Computed values

With r²SCAN ΔSCF on r²SCAN+rVV10 geometries, we obtain for a surface Hf atom (bonded to 5 O and 2 F, and to O of the adsorbate; 1.3 Å below the adsorbate-free surface's top heavy atom) beside intact adsorbed H2O2 on fluorinated monoclinic HfO2(001), with 7.6 bridging F per nm² (coverage 0.95 per nm²) (remark: its lab check passed, but had no case like this; one of several forms of this termination; the surface is metastable, as it has a lower form; its calibration, in a metal, may not carry over; less sure for a transition metal in a compound) a Hf 4f7/2 binding energy (referenced to the vacuum level of the adsorbate-free surface, calibrated to one measured line) of 23.09 eV.